Calculated properties

Ga2GeTe (space group #122) (temperature: 300) was studied in HSE06, where its HSE06 κph(300 K) along the crystallographic c axis from the Peierls–Boltzmann equation equals 8.80 W m⁻¹ K⁻¹. Li2SnSeS2 (space group #36) was studied in r2SCAN+rVV10, where its phonon thermal conductivity κph in the direction where it is highest, from the Boltzmann equation with r2SCAN at 300 K equals 6.89 W m⁻¹ K⁻¹.